DFT results

| Compound | Case | Theory | Remark | Energy above the polar orthorhombic phase (Pca2_1) [meV per formula unit] |
|---|---|---|---|---|
| niobium- and nitrogen-doped tetragonal ZrO2 (space group P42/nmc) with Nb on 3.12% of the cation sites and N on 1.56% of the anion sites | stress-free, one quasi-random Zr31NbO63N cell | DFT (r2SCAN) | the same calculation in r2SCAN+rVV10 missed its lab check | 27.7 |
| (Gd, Nb)-codoped t-HfO2 (P42/nmc) with dopants on 6.25% and 6.25% of cation sites, respectively | stress-free, one quasi-random Hf28Gd2Nb2O64 cell | DFT (r2SCAN) | the same calculation in r2SCAN+rVV10 missed its lab check; the tetragonal cell is distorted, and is tetragonal only on average | 46.5 |
| tetragonal (P42/nmc) phase of ZrO2 doped with Er on 12.5% of cation sites, with 3.12% of the O sites vacant for charge compensation | stress-free, one quasi-random Zr28Er4O62 cell | HSE06 on r2SCAN+rVV10 geometries | the same calculation in r2SCAN+rVV10 missed its lab check; a more distorted form of the stress-free polar phase is lower | -40.8 |
| Ba-substituted Pbca HfO2 (antipolar orthorhombic), Ba/(all cations) = 9.38%, compensating O vacancy site fraction = 4.69% | stress-free, one quasi-random Hf29Ba3O61 cell | r2SCAN+rVV10 | not checked against measurements; a more distorted form of the stress-free polar phase is lower | -40.6 |
| ZrO2 in the tetragonal P42/nmc phase with 3.12% tin substitution on the cation sublattice | stress-free, one quasi-random Zr31SnO64 cell | DFT (r2SCAN) | the same calculation in r2SCAN+rVV10 missed its lab check | 29.4 |
| P21/c-phase ZrO2 with an uncompensated oxygen-vacancy concentration of 1.56% of oxygen sites | stress-free, Zr32O63 cell | HSE06 on r2SCAN+rVV10 geometries | not checked against measurements | -55.9 |
| Al,Gd-codoped m-ZrO2 (P21/c), 6.25% Al and 6.25% Gd per cation site, compensating V_O on 3.12% of O sites | stress-free, one quasi-random Zr28Al2Gd2O62 cell | r2SCAN+rVV10 | not checked against measurements; a more distorted form of the stress-free polar phase is lower | -33.5 |
| tetragonal (P42/nmc) phase of ZrO2 doped with Sb on 18.8% of cation sites, with 4.69% of the O sites vacant for charge compensation | stress-free, one quasi-random Zr26Sb6O61 cell | DFT (PBEsol) | the same calculation in r2SCAN+rVV10 missed its lab check; the tetragonal cell is distorted, and is tetragonal only on average | -28.1 |
| tetragonal (P42/nmc) HfO2 with Nb on 12.5% of the cation sites and N on 6.25% of the anion sites | stress-free, one quasi-random Hf28Nb4O60N4 cell | DFT (LDA) | the same calculation in r2SCAN+rVV10 missed its lab check | 64.7 |
| silicon-doped Hf0.5Zr0.5O2, monoclinic P21/c polymorph, 9.38% cation-site doping | stress-free, one quasi-random Zr15Hf14Si3O64 cell | r2SCAN+rVV10 | not checked against measurements; the monoclinic phase is strongly distorted | -46.6 |
| P21/c HfO2 with 18.8% of the cations replaced by Er, charge-balanced by O vacancies at 4.69% site concentration | stress-free, one quasi-random Hf26Er6O61 cell | DFT (PBEsol) | not checked against measurements; the polar phase is strongly distorted | -18.8 |
| lanthanum and niobium co-doped ZrO2, monoclinic P21/c polymorph, 12.5% and 12.5% of cation sites respectively | stress-free, one quasi-random Zr24La4Nb4O64 cell | r2SCAN+rVV10 | not checked against measurements; the polar phase is strongly distorted | 17.7 |